DFT results

PBE predicts that the Ga2 In1 N3 (010) surface [Imm2] (5.0 Å film) has a mean nearest-neighbour distance of 1.937 Å, a geometric slab thickness excluding atomic radii of 3.630 Å and a smallest interatomic separation of 1.880 Å.
rVV10 predicts that Hf3Zr2S9Se [Cm] has a hole effective mass m$_h$* harmonically averaged over directions of 0.715 m₀.
Measurements on bulk Sb2Se1.5Te1.5 (alloy) find an optical gap of 0.09 eV (optical properties). r²SCAN+rVV10 gives a two-dimensional (2D) nanosheet of Sb4 Se3 Te3 [Cm] (1 layer) a calculated bandgap of 0.8 eV.
r²SCAN+rVV10 gives the neutral point defect Te$_{\mathrm{Sb}}$ (site 2 of 2) in trigonal GST-147 (36-atom cell) an average nearest-neighbor outward relaxation at the defect site of 0.025 Å and a maximum host-atom displacement of 0.053 Å.
PBEsol gives the Mo1 Si4 W1 (100) surface [C2/m] (3.9 Å film) a workfunction of 4.5 eV.
PBE+SOC predicts that the Pb3 S1 Se2 (001) surface [Immm] (19.6 Å film) has a workfunction of 4.6 eV.
rev-vdW-DF2 gives Pd1 Pt1 S2 Se2 [Pc] an average interlayer distance d of 3.900 Å.
LDA predicts that the neutral point defect Va$_{\mathrm{V}}$ in Mo1 S4 V1 [P$\bar{6}$m2] (24-atom cell, from the pure elements) (remark: doubtful: it includes the strain energy of another functional's geometry) has an E$_{form}$ of 5.4 eV.
r2SCAN gives the neutral point defect Vac$_{\mathrm{O}}$ (site 3 of 3) in β-trilithium arsenate (32-atom cell) a calculated maximum gap around the Fermi energy of 4.161 eV and a calculated HOMO-LUMO energy gap ΔE$_{HL}$ of 4.161 eV.
PET-MAD-S 1.6 (machine-learned potential) gives Cd6 Hg2 S1 Se1 Te6 [R3m] a bulk modulus of 40 GPa.
PBE gives the neutral point defect Vac$_{\mathrm{W}}$ in C1 N1 Ta1 W1 [Pmm2] (32-atom cell) a density of states within about 0.4 eV of the Fermi energy of 0.270 states/eV per atom.
SCAN gives In3PAsSb [Imm2] (remark: doubtful: it includes the strain energy of another functional's geometry) a ΔE$_f$ of -0.2 eV per atom.